DFT results

We ran DFT (LDA) on the neutral point defect Vac_Ru in intermetallic Nb5Ru (P4/mmm, #123) (24-atom simulation cell) and found that its average DOS within approximately ±0.4 eV of the Fermi level is 1.002 states/eV per atom.
When the point defect Mg_In (site 4 of 5) in In5BN3P3 (P3m1, #156) (20% Mg doping) is calculated with TM, the average DOS within approximately ±0.4 eV of the Fermi level is 0.284 states/eV per atom.
When the point defect Sn_Ge in Ni5GeSi (P4/mmm, #123) (1 out of 4) is calculated with HISS, the average DOS within approximately ±0.4 eV of the Fermi level is 0.167 states/eV per atom.
We ran MS0 on the point defect Mo_In in phi-AgIn2 (I4/mcm, #140) (1 out of 16) (remark: doubtful: the run may have ended in a false, metastable or unconverged electronic or spin state) and found that its average DOS within approximately ±0.4 eV of the Fermi level is 0.475 states/eV per atom, its total magnetization of the cell is 0.012 μ_B and its maximum site-projected spin moment is 0.018 μ_B.
When intermetallic ScRu2RhGa4 (R-3m, #166) is calculated with hybrid DFT (HSE06), the average DOS within approximately ±0.4 eV of the Fermi level is 0.246 states/eV per atom.
When W3Mo2Ge2Si8 (C2/m, #12) is calculated with DFT (r2SCAN), the average DOS within approximately ±0.4 eV of the Fermi level is 0.114 states/eV per atom.
When the point defect Ag_W in hP12-tungsten diboride (P63/mmc, #194) (1 out of 16) is calculated with DFT (r2SCAN), the average DOS within approximately ±0.4 eV of the Fermi level is 0.244 states/eV per atom.
We ran DFT (LDA) on the neutral point defect Vac_C (site 2 of 2) in scandium tantalum niobium carbide (Sc3TaNb2C6) (C2/m, #12) (36-atom simulation cell) and found that its average DOS within approximately ±0.4 eV of the Fermi level is 0.234 states/eV per atom.